DFT results

HISS run on Ta4Cr3 (space group P6/mmm) finished: electronic density of states near the Fermi level (within about 0.4 eV) = 0.517 states/eV per atom
HSE06 run on YNi₂CuGa₄ (space group R3̄m), (101̄0) slab, 4.7 Å thin film (remark: doubtful: the cells may differ in a second way, such as a distortion that only some of them made, so their differences needn't come from the stated change) finished: WF = 3.7 eV
HSE06 run on Ti2Pt3 (space group Cmcm) finished: calculated energy gap = 0.0 eV
LDA run on La₂Lu₄IrTe₂ (space group Amm2) finished: electronic density of states near the Fermi level (within about 0.4 eV) = 0.851 states/eV per atom
r2SCAN+rVV10 run on HfPtS₂Se₂ (space group P3̄m1), neutral hafnium-on-platinum antisite, simulation box of 24 atoms finished: mean outward relaxation of the nearest neighbours around the defect = 0.152 Å, largest host-atom relaxation distance = 0.273 Å
LDA run on YRh₅SnP₂ (space group P4/mmm), neutral nitrogen interstitial, 36-atom supercell, referenced to the pure elements (remark: doubtful: it includes the strain energy of another functional's geometry) finished: ΔE_f = -0.4 eV
HISS run on LaAu₂GaSi (space group P4/nmm), (100) slab, 4.3 Å thin film (remark: doubtful: it includes the strain energy of another functional's geometry) finished: surface formation energy = 1.2 J m-2
HSE06 run on Al₄NP₃ (space group Cm), germanium substituting for aluminum (site 3 of 4), 1 of 16 replaced finished: calculated widest band gap in the vicinity of the Fermi level = 1.101 eV, calculated highest occupied to lowest unoccupied eigenvalue gap = 0.000 eV
PBEsol run on LaAu3 (space group P63/mmc) finished: ΔE_f = -0.6 eV atom⁻¹
PET-OMAD-S (machine-learned potential) run on Nb₆W (space group C2/m) finished: compression modulus = 162 GPa
r2SCAN+D4 run on Cs₂PoCl₂Br₄ (space group I4/mmm), antimony substituting for polonium, 1 of 4 replaced finished: net magnetic moment of the simulation cell (spin only) = 1 Bohr magnetons, highest spin moment of any atom = 0.185 Bohr magnetons
PBEsol+DMFT run on LaMnIn₅ (space group P4/mmm) finished: long-time d-shell moment in the paramagnet (maximum over sites) = 2.973 Bohr magnetons, maximum instantaneous local moment of a d shell = 3.237 Bohr magnetons
v2-sregTM run on Sc₂TeSe (space group P6̄m2), (112̄0) slab, 7.7 Å thin film finished: calculated energy gap = 0.0 eV
PBEsol run on W₄Ni₉ (space group R3̄m), (101̄1) slab, 7.9 Å thin film finished: surface formation energy = 2.9 J m-2
HSE06+BSE run on LiBa₄B₃N₆ (space group Im3̄m) finished: binding energy E_b of the lowest-energy direct exciton = 0.537 eV, n at 589 nm including e–h interaction = 2.161
PBEsol run on ScBi2InO6 (space group R3) finished: calculated widest band gap in the vicinity of the Fermi level = 2.897 eV, calculated highest occupied to lowest unoccupied eigenvalue gap = 2.897 eV